gamma-FeO2H (space group Cmcm)
functional: r²SCAN+U
calculated least direct gap: 2.34 eV